Computed values

Pt2CuZn(11-20) slab in R-3m, film thickness 6.9 Å; r2SCAN; mean nearest-neighbour distance 2.556 Å; vertical distance between the film's topmost and bottommost nuclei 5.821 Å; shortest interatomic distance 2.499 Å
Na3GaI4 in I4/mmm, Sn-for-Ga substitution (SnGa), substituted fraction x = 1/4; PBEsol; energy of substitution 1.2 eV
Ta2NbWC3(11-20) slab in R3m, film thickness 4.6 Å; r2SCAN+SOC; work function 4.0 eV
Ta6Zn7 in R-3m; MACE-MPA-0 (machine-learned potential); V/N 16 Å³ per atom
Zr8Al4CN3 in P-3m1; r2SCAN; N(E) within ~0.4 eV of EF 0.360 states/eV per atom
NaTaN2(110) slab in I-42d, film thickness 3.8 Å; TASK; E_vac − E_VBM 3.7 eV
Na2CoSnO4 in P2/m, F-for-O substitution (FO) (3-fold site), substituted fraction x = 1/16; PBEsol; total spin moment per cell 11.06 Bohr magnetons; max. atomic spin moment ms 2.424 Bohr magnetons
In2TeS(110) slab in Pmn21, film thickness 6.3 Å; HSE06; E_vac − E_VBM 5.5 eV
NbPt12Al3 in P4/mmm, neutral Pt vacancy (VPt) (site 1 of 5), 32-atom host supercell; r2SCAN-L; N(E) within ~0.4 eV of EF 0.450 states/eV per atom
Sr3PtSn3 in P-1; rev-vdW-DF2; N(E) within ~0.4 eV of EF 0.443 states/eV per atom
Ba2CuWO6 in I4/mmm; r2SCAN; a 5.544 Å; c lattice constant 8.772 Å
Sn5As4P(110) slab in I4/mmm, film thickness 11.3 Å; BEEF-vdW (remark: doubtful: it includes the strain energy of another functional's geometry); surface energy 0.3 J m-2
Ti2Co3Al2(11-20) slab in R3m, film thickness 4.1 Å; EAM (force field); surface energy 1.6 J m-2
FePt2Zn in P4/mmm, (110) surface, 9.8 Å film; WC; magnetic moment 0.9 μB/atom
Mo2CSi in P-6m2; r2SCAN; N(E) within ~0.4 eV of EF 0.462 states/eV per atom
ZrTi2N in Cmmm; HSE06; N(E) within ~0.4 eV of EF 0.359 states/eV per atom
HfCo2Ga in P63/mmc, W substituting for Hf, 25% W; HSE06; N(E) within ~0.4 eV of EF 0.497 states/eV per atom
Ag3Al4 in R3, neutral antisite Al on the Ag sublattice (AlAg), Al-rich limit, 28-atom supercell; PBEsol; formation enthalpy 0.0 eV
zircon-type TmVO4(110) slab, film thickness 5.0 Å; PBEsol; mean nearest-neighbour distance 1.789 Å; vertical distance between the film's topmost and bottommost nuclei 4.511 Å; shortest interatomic distance 1.683 Å
HfMoSi in P-62m, (10-10) surface, 18.2 Å film; HSE06; N(E) within ~0.2 eV of EF 0.615 states/eV per atom
V6IrAl in Pm-3, Ag-for-Ir substitution (Ag_Ir), substituted fraction x = 1/4; MS0 (remark: doubtful: it includes the strain energy of another functional's geometry); energy of substitution 3.2 eV
LiAg2Cl3 in I4/mmm; HSE06; computed E_gap 2.7 eV
Ta4Rh3 in P6/mmm; PBEsol (remark: doubtful: the average over energy may be far from the value at the Fermi level itself, and can even change the other way); N(E) within ~0.4 eV of EF 0.761 states/eV per atom
Mg14InBi in P-6m2, neutral interstitial In (In_i), vs. pure elements, 48 atoms/cell; PET-MAD-S 1.6 (machine-learned potential); formation enthalpy 1.5 eV
Ta2W3Mo4(11-20) slab in P-3m1, film thickness 4.5 Å; HSE06; work function 4.5 eV
CdHg2ZnS4 in R3m, neutral S vacancy (VS) (next to 1 Hg and 3 Zn), vs. pure elements, 32 atoms/cell; HSE06 (remark: doubtful: it includes the strain energy of another functional's geometry); formation enthalpy 2.2 eV
SnAs, (110) slab, ≈12 Å thick, Sn → Ge substitution at the outermost Sn sites; PBEsol (remark: doubtful); N(E) within ~0.2 eV of EF 0.375 states/eV per atom
Te(010) slab in P212121, film thickness 12.7 Å; r2SCAN; E_vac − E_VBM 4.9 eV; vs expt.: Te (P3121): ionisation energy = 4.9 eV (sum of gap and electron affinity)
Fe5Ir4 in I4/mmm; r2SCAN; a 7.987 Å; c lattice constant 3.741 Å; density 14.59 g/cc; mean nearest-neighbour distance 2.640 Å; shortest interatomic distance 2.639 Å
MgBe2Zn2S5(11-20) slab in R3m, film thickness 3.7 Å; HSE06; mean nearest-neighbour distance 2.137 Å; vertical distance between the film's topmost and bottommost nuclei 2.521 Å; shortest interatomic distance 1.996 Å
MgRuGa(110) slab in I4mm, film thickness 6.7 Å; HSEsol+SOC (remark: doubtful: it includes the strain energy of another functional's geometry); surface energy 1.8 J m-2
Y2IrGa3(10-10) slab in P63/mmc, film thickness 14.1 Å; r2SCAN+SOC; N(E) within ~0.2 eV of EF 0.431 states/eV per atom